DFT results

## Ti–O bond cleavage in Ti(OH)F$_2$-OTi(OH)$_3$ (a cluster model of TiO$_2$) by HF together with H$_3$O⁺ in aqueous solution, 3 further explicit waters, etchant at 1 mol/L, its parts already together, a path on which the metal first binds the new group
ωB97M-V/SMD//B3LYP-D4 results
remark: this method missed its lab check; the metal has fewer neighbors than in many solids, so may react far more easily than its film; the metal may hold too few waters; ωB97M-V's barriers on metals are below measured ones; forms with a further bridge, which can be much lower, were left out
Gibbs free energy barrier at 25 °C (largest rise from the reactants or any preceding minimum): 57.1 kJ/mol
decadic logarithm of the Eyring–Polanyi rate per bond in s⁻¹ at 25 °C with the pre-formed etchant complex at 1 mol dm⁻³: 2.8

## bare m-HfO$_2$($\bar{1}$11) surface, N atom (bonded to 3 F, and to Hf of the surface) of intact adsorbed NF3, coverage 0.76 per nm²
r²SCAN on r²SCAN+rVV10 geometries results
remark: at best metastable, as a reacted form is lower
N Bader charge (ground state): 0.84 e

## the gas-phase abstraction Si(CH3)3(N(CH3)2) + Br → Si(CH2)(CH3)2(N(CH3)2) + HBr
ωB97M-V//ωB97X-D3(BJ) results
enthalpy of reaction at 298 K: 65.5 kJ/mol
reaction Gibbs energy Δ$_r$G at 100 °C and 1 bar: 54.0 kJ/mol
reaction Gibbs energy Δ$_r$G at 200 °C and 1 bar: 50.8 kJ/mol
reaction Gibbs energy Δ$_r$G at 300 °C and 1 bar: 47.6 kJ/mol
reaction Gibbs energy Δ$_r$G at 400 °C and 1 bar: 44.4 kJ/mol

## polar orthorhombic (Pca21) HfO$_2$ with Y on 6.25% of the cation sites and compensating vacancies on 1.56% of the O sites, (111) film at +3% biaxial strain, one quasi-random Hf30Y2O63 cell, lowest unconstrained path found for polarization reversal in 32 formula units
HSE06 on r²SCAN+rVV10 geometries results
remark: not checked against measurements
barrier height for polarization switching: 22.3 meV per formula unit